Calculated properties

A 2D form of HfS3 (hafnium trisulfide) in P2_1/m (N = 2 layers) was studied in optB86b-vdW, where its electron affinity equals 5.00 eV. Within r2SCAN+D3(BJ), the (001) surface of CdO in Fm-3m (14.1 Å film) is found to have an electron affinity of 4.76 eV. Within PBE, the (111) facet of antifluorite lithium telluride (d_slab = 11.3 Å) is found to have an electron affinity of 1.72 eV. A (110) thin film of BN (boron nitride) (ca. 9 Å thick, outermost boron exchanged for aluminum) was studied in LDA, where its electron affinity equals 2.86 eV. A 2D form of BiSbTe3 in C2/m (N = 2 layers) was studied in HSE06@PBE, where its electron affinity equals 4.17 eV. Within HSE06@PBE, the (100) facet of HfGeO4 (hafnium germanate) in I-4m2 (d_slab = 5.8 Å) is found to have an electron affinity of 3.69 eV. Within r2SCAN, the (100) facet of AlGaAs2 in Pmn2_1 (d_slab = 8.1 Å) is found to have an electron affinity of 3.78 eV. Within HSE06@PBE, a sheet of BiSbS2Te is found to have an electron affinity of 4.57 eV. A 2D form of HfSSe in R3m (N = 2 layers) was studied in PBEsol (remark: doubtful), where its electron affinity equals 5.99 eV. The (11-20) facet of AlGa2Sb3 in P3m1 (d_slab = 6.6 Å) was studied in HSE06@PBE, where its electron affinity equals 4.41 eV. Within PBEsol, the (010) facet of Al2In3As4Sb in Cm (d_slab = 6.4 Å) is found to have an electron affinity of 4.79 eV. The (100) facet of In3As2Sb in I-4m2 (d_slab = 6.6 Å) was studied in PW91, where its electron affinity equals 4.38 eV. Within PBEsol, the (010) facet of Al4GaAs5 in Cm (d_slab = 6.0 Å) is found to have an electron affinity of 5.10 eV. Within r2SCAN+rVV10, a 2D form of Ti2Cl3Br3 in R3 (1L nanosheet) (remark: doubtful) is found to have an electron affinity of 5.15 eV. Within HSE06, the (11-20) facet of Mg3Hg2S4Se in R3m (d_slab = 4.1 Å) is found to have an electron affinity of 3.40 eV. A sheet of β-GaSe in P63/mmc (3 layers) was studied in MS2, where its electron affinity equals 3.84 eV. When GaSe (phase not stated) is measured, the electron affinity is 3.35 eV.